formula	symmetry	case	method	remark	result	expt.
RbTlSe	R3m, #160	-	MACE-MPA-0 (machine-learned potential)	-	bulk modulus 14 GPa	-
Ta₃Mo₃Al₂C₄	P3m1, #156	-	MS1	doubtful: it includes the strain energy of another functional's geometry	energy of formation -0.1 eV per atom	-
Cu₂HgSnSe₂Te₂	Fmm2, #42	-0.5% strain applied along the [010] axis	r2SCAN	-	longest distance from Cu to its first shell of neighbours 2.559 Å; mean transverse strain 0.159 %	-
YZn₃InO₆	R3m, #160	-	r2SCAN	-	static permittivity 15	-
NiCuAl	Cmcm, #63	under biaxial strain of -1.2% in the (010) plane	PBEsol	without LO-TO splitting	top optical phonon 361 cm⁻¹	-
Ge₄SF₆	R3, #146	-	HSE06+D3(BJ)	without LO-TO splitting	top optical phonon 539 cm⁻¹	-
AuZn₅	P6̄2m, #189	-	r2SCAN	-	computed band gap 0.0 eV	-
TiClI₃	P6₃mc, #186	-	MACE-MPA-0+D3(BJ) (machine-learned potential)	-	volume 41 Å³ per atom	-
Sn₃SeS₅	P3m1, #156	under biaxial strain of +1.5% in the (0001) plane	RS-DDH+SOC	-	computed smallest direct gap 1.906 eV	-
Sn₄AsI₅	C2/m, #12	-	LDA	-	volume 35 Å³ per atom	-
SnSi₆C	Pm, #6	under biaxial strain of -0.75% in the (100) plane	GFN1-xTB (tight binding)	-	lowest optical phonon at the zone centre (negative if imaginary) 33.37 cm⁻¹	-
NbRh3Ga2	P4/mmm	-	HSEsol	-	elastic constant C33 384.1 GPa; elastic constant C44 126.4 GPa; Poisson's ratio (Hill average) 0.308; longitudinal speed of sound in a polycrystal 6.016 km/s; transverse speed of sound in a polycrystal 3.169 km/s; elastic Debye temperature 440.2 K	-
Ta₃WSi₂	Fmm2, #42	-	PBEsol	-	resistivity at 300 K 46 μΩ cm	-
MgHgTe₂	C2/m, #12	-	PBEsol	doubtful	lattice constant a 7.861 Å; lattice constant c 7.036 Å	-
TiIr2In	P4/mmm	-	vdW-DF2	-	computed band gap 0.0 eV	-
MoVC	I4̄2d, #122	-	HSE12s	-	computed band gap 0.0 eV	MoVC (hexagonal): band gap = 0 eV (a metal, no gap)